First-principles data

crystal	space group	functional	bulk modulus [GPa]
Si2HCl	P3m1	r²SCAN	19